Calculated properties

compound, space group, system, method, result
Ti4CN3, R-3m, -, GFN1-xTB (tight binding), volume per atom 9.4 Å³ per atom
TaRu2Ag, Fm-3m, at 15 GPa, PBEsol, lattice parameter a 6.116 Å; ρ_calc 14.26 g/cc; average nearest-neighbor distance ⟨dNN⟩ 2.648 Å; shortest Ta nearest-neighbour distance 2.648 Å; maximum first-shell bond length around tantalum 2.648 Å; relative volume change -5.218 %
barium lead hafnium oxide (BaPbHf2O6), P4/mmm, -, PET-OMAD-S (machine-learned potential), volume per atom 14.1 Å³ per atom
YAlBN3, P3m1, -, r2SCAN+rVV10, CBM effective mass 0.26 m₀
RbCrF5, P1, -, r²SCAN, magnetization M 0.00 μB/atom
Nb6PtPd intermetallic, P4/mmm, -, r²SCAN, average DOS within approximately ±0.2 eV of the Fermi level 0.995 states/eV per atom
HgSiNP, P3m1, -, HSE06, computed min. direct gap 0.770 eV
Li2TaSbO6, R-3, -, PBE, CBM effective mass 0.66 m₀